Calculated properties

Formula & Symmetry & Case & Method & Result \\
\hline
Mn$_{2}$Fe$_{3}$Al$_{4}$ & P$\bar{3}$m1 & - & GGA-PBEsol & net moment 0.71 μB/atom \\
C8H6N2O2S4 & P-1 & at 1.5 GPa & HSE06+D3 & longest distance from N to its first shell of neighbours 1.445 Å; change in volume -9.779 % \\
kesterite Cu2ZnSiS4 & I-4 & - & GGA-PBEsol & energy of formation -0.60 eV/atom \\
MnNi2As & P4/mmm & - & SOGGA11 & density of states within about 0.4 eV of the Fermi level 0.781 states/eV per atom; largest spin moment on one atom 2.996 μB \\